Crystal	Case	Functional	Remark	ΔE_tot w.r.t. the polar polymorph [meV per 5-atom cell]
Al2SeTe2 quintuple layer of α-In2Se3 type (Te-Al-Se-Al-Te from the top)	in a form that is polar, but stacked as AbBaC, on its own relaxed lattice	PBEsol	not checked against measurements; the gap closes away from the polar form, so it's sensitive to the k-mesh	18.13
an α-In2Se3-type monolayer of AlGaTe3 (Te-Al-Te-Ga-Te from the bottom)	the polar form is the one with its fourfold metal below, in a form with sixfold metals and the middle anion centred (AbCaB), on the polar form's lattice	PBEsol	not checked against measurements; rough, as the gap is nearly or fully closed; the gap closes away from the polar form, so it's sensitive to the k-mesh; the polar form is unstable	8.76